Simulation summary

compound  symmetry  method  calculated electronic band gap [eV]
F6 K1 Rb1 Si1  F$\bar{4}$3m, No. 216  HSE  9.70